Calculated properties

* SrNi2P2 (I4/mmm), neutral Sr vacancy, Sr-rich: r2SCAN meta-GGA formation energy before geometry optimization 3.53 eV, change in total magnetic moment 0.0 μB
* P2TeS6 (R3), (0001) surface, ending in 3 S over P, from the bulk band edges: HSE06 hybrid DFT ionization energy 6.43 eV
* Ba3Al2Si2 (Immm), (013) surface, ending in Ba over Al: r2SCAN meta-GGA outward relaxation of surface Ba atoms relative to the slab center -0.16 angstrom
* SmRu2B2 (Fddd), (010) surface, ending in B over SmRu2: r2SCAN meta-GGA workfunction 4.04 eV
* CdC$_{12}$N$_2$H$_{10}$Br$_2$ (#2), (1$\bar{1}$1) facet, top layer 2 H, then CdC$_{12}$N$_2$H$_6$Br$_2$: r²SCAN+rVV10 outward relaxation of surface H atoms relative to the slab center 0.00 angstrom
* BaAgSF (P4/nmm), interstitial F: HSE06 hybrid DFT (remark: further charges may be stable) trap level E$_t$ − E$_v$ (-/0) 0.56 eV, trap depth E$_c$ − E$_t$ (-/0) 1.96 eV
* double perovskite SmSr$_2$SbO$_6$, (001) facet, top layer O, then 2 Sr, from the bulk band edges: r2SCAN meta-GGA (remark: 4f levels left out) CBM depth below vacuum -0.05 eV
* MgAgYF$_6$ (#102), zirconium at the yttrium position (Zr$_{\mathrm{Y}}$), in the growth that favours it most: r²SCAN with HSE06 band edges formation energy at the VBM for charge state +1 -0.97 eV, formation energy at the VBM for charge state 0 2.95 eV, formation energy at the VBM for charge state -1 7.35 eV